- In11Te16 [P-4m2]: r2SCAN+rVV10 volume per atom 33.6 Å³ per atom